First-principles data

| Crystal | Symmetry | Case | Theory | Longest Po–neighbour distance in the first coordination sphere [Å] | out-of-plane strain ε$_{⊥}$ for the (001) orientation [%] |
|---|---|---|---|---|---|
| CsPo | Pbam | +2% isotropic strain within the (001) plane | HSE06 | 2.980 | -0.716 |
| Ge4SPoTe2 | Fmm2 | +2.4% biaxial strain in the (001) plane | HSE06 | 3.114 | -1.605 |